Calculated properties

Calculations on Si on La's site next to Zr on La's site in hexagonal La2O3 (space group P-3m1) (charge +2, atom: Zr with 6 O at 2.10 to 2.20 Å, part of the defect) with DFT (r2SCAN) yield a ground-state Bader charge of Zr of 2.61 e.
With DFT (r2SCAN), we obtain for a Zr atom (bonded to 6 O at 2.08 to 2.25 Å and 1 N at 2.72 Å; 1.9 Å from the defect's centre; 2.7 Å into the amorphous ZrO2 from the electrode's outer plane) at an O vacancy (2.0 Å into the amorphous ZrO2 from the electrode's outer plane) in a stack of amorphous ZrO2 between TiN(001) electrodes with 5.2 more O per nm² (remark: one small model of the interface; includes a wider rearrangement of the stack; atoms move off their sites; the defect has rebonded away from its first site) a ground-state Bader charge of Zr of 2.65 e and a number of screening electrons drawn onto the core-hole atom in states within roughly 1 eV of the Fermi energy of 0.50.
With DFT (r2SCAN), we obtain for ZrSi2 (space group Cmcm) (C49 structure, axes c < a < b) a Bader charge of Zr on the site beside 10 Si of 1.40 e, a Bader charge of Si on the site with 4 Si and 4 Zr neighbors of -0.55 e and a Bader charge of Si on the site with 2 Si and 6 Zr neighbors of -0.85 e.
With r2SCAN on r2SCAN+rVV10 geometries, we obtain for a Zr atom (bonded to 4 Cl, and to 2 O of the surface) of intact adsorbed ZrCl4 on clean monoclinic HfO₂(001) surface (coverage 0.95 per nm²) (remark: the surface is metastable, as it has a lower form; partly dissociated, with a bond stretched by over 18%; a bond of the surface opens) a ground-state Bader charge of Zr of 2.48 e, an atoms-in-molecules (AIM) charge on Zr with the core vacancy present and its charge counted of 2.44 e and a gain in QTAIM electron population of the adsorbate due to the core hole (exaggerates the charge transfer) of 0.47.